formula; system; method; remark; ¹⁷⁷Hf isotropic hyperfine parameter a_iso [MHz]; ¹⁷⁷Hf anisotropic hyperfine parameter b (A∥ = a + 2b) [MHz]
baddeleyite-type hafnium dioxide; Cr substituting for Hf, charge +1, spin 1/2, about C1 symmetry, nucleus: Hf with 7 O at 2.05 to 2.28 Å, 3.32 Å from the atom with the most spin; PBEsol on HSE06 geometries; "hardly checked against measurements for such a metal; the isotropic part lacks core polarization"; 16.0; 1.06